* Hf₄MgN₅ [#87], under uniaxial strain of +1.5% in the [001] direction: MACE-MPA-0 (machine-learned potential) elastic strain energy 2.772 meV atom⁻¹, tension-positive uniaxial stress 5.111 GPa
* La₂Mg₄NdPd₄ [#71], lattice fixed to that of Mg₄La₂NdAg₄: PBEsol (remark: doubtful: the run may have ended in a false, metastable or unconverged electronic or spin state) electronic density of states near the Fermi level (within about 0.4 eV) 1.447 states/eV per atom, spin polarisation in the vicinity of the Fermi level 57.93 %
* AgBrOPb [#129]: r²SCAN+rVV10 unit-cell parameter a 3.914 angstrom, c-axis length 13.80 angstrom, theoretical density 6.456 g/cc, average nearest-neighbour interatomic distance 2.545 angstrom, minimum first-shell distance around O 2.304 angstrom, maximum first-shell O–neighbour separation r_max 2.304 angstrom
* hcp Cu [P63/mmc]: PBEsol longitudinal sound speed in the polycrystalline material 5.100 km/s, shear sound speed (polycrystalline) 2.493 km/s, Debye temperature from elastic constants 370.8 K [measured: Cu (Fm-3m): longitudinal speed of sound 4700 m/s (typical value), transverse speed of sound 2325 m/s (293 K), Debye temperature 345 K (0 K, from elastic constants)]
* Zr5Pt3 [P-4m2]: EAM (force field) min. optical phonon freq. at Γ (imag. as negative) 22.91 cm⁻¹
* Cl₅GaNa₄ [#12], biaxially strained by +2% in the (001) plane: HSE06 maximum first-shell Cl–neighbour separation r_max 3.034 angstrom, ε⊥ (normal to the (001) plane) -1.442 %
* Ir₂Mo₃Nb₄ [#164]: HSE06 electronic density of states near the Fermi level (within about 0.2 eV) 0.641 states/eV per atom
* Ca₃GeHfO₇ [#107]: PBEsol average electron effective mass 0.53 m_e
* Hg₃S₂Se [#160]: PBEsol C44 12.73 GPa, ν (Hill average) 0.378, longitudinal sound speed in the polycrystalline material 3.135 km/s, shear sound speed (polycrystalline) 1.387 km/s, Debye temperature from elastic constants 156.3 K
* Ta4Co7Ag [R-3m]: MACE-MPA-0 (machine-learned potential) B0 213 GPa
* C₂₂H₁₀Cl₄N₂ [#2], at 4 GPa: HSE06+D3(BJ) computed minimum direct band gap 1.998 eV
* PbZnOTe [P63mc]: r2SCAN hole effective mass (harmonic mean over directions) 0.344 m_e